Computed values

The complex formed by a Ti-for-Hf substitution and a Sc-for-Hf substitution (Ti_Hf–Sc_Hf) in ordered Hf0.5Zr0.5O2 (Pc) (polar orthorhombic phase, Hf and Zr in alternate (001) planes, charge 0, spin 1/2, about C1 symmetry, nucleus: Sc with 7 O at 2.10 to 2.32 Å, part of the defect, 2.16 Å from the atom with the most spin) was studied in HSE06 (remark: not checked against measurements; a lower, rearranged state exists; the sign means little, as η is near 1), where its quadrupole coupling eQVzz/h of ⁴⁵Sc equals -9.21 MHz and its field-gradient asymmetry η equals 0.96. Mg on Si's site next to Sc on Si's site in 4H-SiC (P63mc) (4H polytype, charge +1, spin 2, on the hexagonal site of Si and the quasi-cubic site of Si, about Cs symmetry, nucleus: Sc with 5 C at 2.09 to 2.87 Å, part of the defect, 2.16 Å from the atom with the most spin) was studied in r²SCAN on HSE06 geometries (remark: not checked against measurements; the ground state is unsure; the sign means little, as η is near 1), where its quadrupole coupling eQVzz/h of ⁴⁵Sc equals 16.8 MHz.